First-principles data

TlCsO2 [#166]; DFT (PBEsol); bulk modulus K 79 GPa